Computed values

| formula | symmetry | system | experimental value | method | remark | result |
|---|---|---|---|---|---|---|
| Ni₂SnO₄ | Fd3̄m | - | - | PBEsol | not the ground state | bulk modulus 185 GPa |
| CsCl-type KH | - | (001)-plane biaxial strain: -1.2% | - | r2SCAN | - | static dielectric constant κ 9 |
| ordered Ba₀.₂₅Sr₀.₇₅Si₀.₂₅Ge₀.₇₅ | Pmm2 | - | - | PET-MAD-S 1.6 (machine-learned potential) | - | volume 30 A^3/atom |
| GaGeSbSe4 | R3m | - | - | HLE17 | - | DOS within ~0.2 eV of EF 0.088 states/eV per atom |
| BaLu2As2 | I4/mmm | - | - | PET-MAD-S 1.6 (machine-learned potential) | without LO-TO splitting | highest optical phonon frequency at Γ 162 cm-1 |
| YScV₂O₈ | I4̄ | (001)-plane biaxial strain: -1.5% | - | MS-PBEl | - | calculated minimum direct band gap 2.827 eV |
| GeSbSe₃ | R3̄ | uniaxially strained by +0.5% along [11̄00] | - | rVV10 | - | lowest zone-centre optic mode frequency (negative when imaginary) 34.81 cm-1 |
| MoAlB4 | P6/mmm | -0.8% uniaxial strain along [1-100] | - | r2SCAN | - | lowest zone-centre optic mode frequency (negative when imaginary) 141.6 cm-1 |
| rocksalt NaCl | - | (110) in-plane biaxial strain of +2.4%, no out-of-plane cell relaxation | unstrained NaCl (Fm-3m): band gap 8.8 eV (single crystal, approximate, from Wannier-Mott exciton series limit) | GW (G0W0@LDA) | - | calculated bandgap energy 7.9 eV |
| ordered NbOI₀.₅Br₁.₅ | P1 | - | - | HSE06 | - | calculated bandgap energy 1.7 eV |
| LuInAl₂O₆ | P3̄m1 | - | - | HISS | - | volume 11 A^3/atom |
| Tl₂PBi | I4̄2d | - | - | r2SCAN | - | DOS within ~0.2 eV of EF 0.092 states/eV per atom |
| Mg₃NbSbO₈ | R3m | - | - | RPA@r2SCAN | - | mixing enthalpy with respect to R3̄m Mg₃Sb₂O₈ and R3̄m Mg₃Nb₂O₈ -0.105 meV per atom |
| NbRu₃Si₂ | P4/mmm | - | - | PET-OMat-S (machine-learned potential) | - | volume 14 A^3/atom |
| MnIrPtAu | Pmmm | - | - | PBEsol+SOC | - | magnetic moment per atom 0.0 μ_B/atom |
| ordered Cd₀.₂₅Hg₀.₇₅S₀.₂₅Te₀.₇₅ | Amm2 | (001)-plane biaxial strain: -0.8% | - | Stillinger-Weber (force field) | - | volume 31 A^3/atom |
| V₂Rh₃ | Immm | pressure: 12 GPa | - | r2SCAN | - | DOS within ~0.2 eV of EF 0.929 states/eV per atom |
| ordered Mg₀.₂₅Cd₀.₇₅Se₀.₂₅Te₀.₇₅ | Amm2 | - | - | optPBE-vdW | - | hole eff. mass (directional harmonic avg.) 0.210 mₑ |
| Hf₂GaN | P6₃/mmc | uniaxially strained by +1% along [11̄00] | - | GAM | - | DOS within ~0.2 eV of EF 0.327 states/eV per atom; energy difference ΔE with respect to the unstrained lattice 1.186 meV per atom; stress along the uniaxial loading direction (positive for tension) 2.512 GPa |
| HfTe | I41md | - | - | HSE06 | - | volume 23 A^3/atom |
| ordered Mg₀.₇₅Cd₀.₂₅O | Cmmm | - | - | PBEsol on HSE06 bands + SOC | - | directionally averaged electron mobility at 300 K 225.0 cm²/Vs |
| WAuSe4 | P2/m | - | - | r2SCAN | - | DOS within ~0.4 eV of EF 0.404 states/eV per atom; highest phonon frequency at q = 0 for the cell used in the calculation 224.6 cm-1 |
| Ti₃Ru | Immm | (001)-plane biaxial strain: +1% | - | PET-MAD-S 1.6 (machine-learned potential) | - | lowest zone-centre optic mode frequency (negative when imaginary) 172.2 cm-1 |
| SrCa₅Te₆ | C2/m | - | - | r2SCAN | doubtful | CBM effective mass 0.36 mₑ |